Calculated properties

| compound | symmetry | case | method | remark | result |
|---|---|---|---|---|---|
| monoclinic SeS2 | C2, no. 5 | -2% biaxial strain parallel to (010) | PBE+D3(BJ) | - | largest Se–ligand distance in the first coordination shell 2.411 Å; perpendicular strain ε_⊥ along the (010) normal 2.519 % |
| hexagonal LaCeRu2Sn2 | P-6m2, no. 187 | - | RPBE | doubtful: it includes the strain energy of another functional's geometry | formation enthalpy -0.4 eV per atom |
| orthorhombic Fe2RhPd3Ni2 | Pmmm, no. 47 | - | MACE-MPA-0 (machine-learned potential) | - | formation enthalpy -0.1 eV per atom |
| alpha-LiAlO2 | R-3m | -1.5% uniaxial strain along [0001] | HSE06@PBE | - | theoretical band gap E_g 8.1 eV |
| rhombohedral Sn3SiO8 | R-3, no. 148 | +3% [11-20] uniaxial strain, lateral dimensions fixed | vdW-DF-cx | - | conduction-band effective mass 0.11 m_e |
| mullite-type Bi2Al4O9 | - | [001]–[010] shear strain: +4.5% | DFT (PBEsol) | - | strain energy 6.147 meV/atom; tangential stress 3.650 GPa |
| TiSn2SSe5 | - | 2D slab | r2SCAN meta-GGA | doubtful | E_vac − E_VBM 5.8 eV |
| orthorhombic CdMgZn2Te4 | Pmm2, no. 25 | ε_[010] = +4.5%, uniaxial | PBE+D3(BJ) | - | cell volume per atom 32 Å³ per atom |
| tetragonal K2Mg5Sn3 | I4/mmm, no. 139 | - | DFT (PBEsol) | - | formation enthalpy -0.2 eV per atom |
| Bi2ScAlO6 | P4/mmm | at 6 GPa | DFT (PBEsol) | - | theoretical band gap E_g 0.9 eV |
| triclinic Sc3Al2InN6 | P-1, no. 2 | ordered, space group P-1, 43% unlike pairs | DFT (PBEsol) | - | direction-averaged hole mass m_h (harmonic mean) 0.473 m_e; relative energy vs. Cm ordering -3.799 meV/atom |
| Cs2NaCrF6 | Fm-3m | - | LAK | - | net magnetization 0.3 μ_B/atom |